DFT results

formula	case	theory	Wiberg bond order between the central Si and the leaving O	IAO atomic charge at the Si centre [e]	IAO charge on the leaving O [e]
the third transition state in the aqueous cleavage of the Si-O bond of Si(OH)2F-OSiH3 (a cluster model of SiO2) by H2PO4⁻	3 further explicit waters, etchant at 1 mol/L, associative path; at this point: Si-O breaks	ωB97M-V/SMD//B3LYP-D4	0.19	1.95	-0.88
the second intermediate in the aqueous cleavage of the Si-O bond of SiF3-OSiH3 (a cluster model of SiO2) by acid hydrolysis with H3O⁺	3 further explicit waters, etchant at 1 mol/L, associative path; at this point: adduct	ωB97M-V/SMD//B3LYP-D4	0.63	2.02	-0.98
the second transition state in the aqueous cleavage of the Si-O bond of Si(CH3)3-OSi(CH3)2(OSi(CH3)3) by OH⁻	3 further explicit waters, etchant at 1 mol/L, associative path; at this point: Si-O breaks	ωB97M-V/SMD//B3LYP-D4	0.18	1.53	-1.03
second transition state in the aqueous cleavage of the Si-O bond of Si(OH)3-OH by NH2OH (by its O)	3 further explicit waters, etchant at 1 mol/L, associative path; at this point: H transfer	ωB97M-V/SMD//B3LYP-D4	0.45	1.88	-0.80